[HSE06] 4H-silicon carbide, Al_{Si}-O_{i}, 4H polytype, charge 0, spin 1/2, on the quasi-cubic site of Si, about Cs symmetry, nucleus: Si with 4 C at 1.87 to 1.89 Å, 4.48 Å from the atom with the most spin, mean of 2 alike (remark: the isotropic part lacks core polarization): ²⁹Si principal hyperfine coupling constant (smallest in magnitude) = -8.71 MHz, ²⁹Si hyperfine parameter A_2 (principal values ordered by magnitude) = -8.83 MHz, largest-magnitude principal value of the ²⁹Si hyperfine tensor = -13.1 MHz